LiGaSe2 (space group Ima2) / revPBE+D3(BJ) / hole mass (harmonic mean over directions) 0.545 m_e / energy relative to the R3m order -37.47 meV/atom
ordered Cs0.5Rb0.5Cl (space group P4/mmm) / PBE+D3(BJ) / calculated band gap 4.9 eV
Ta2NbW2C5 (space group C2/m), under uniaxial strain of -0.75% in the [001] direction / r²SCAN / lattice constant a 10.41 Å / lattice constant b 3.133 Å / lattice constant c 7.608 Å / density 13.50 g/cm³ / mean distance to the nearest neighbour 2.178 Å / shortest distance from W to its first shell of neighbours 2.143 Å
Ta6HfC7 (space group Immm) / PET-OMAD-S (machine-learned potential) / bulk modulus 296 GPa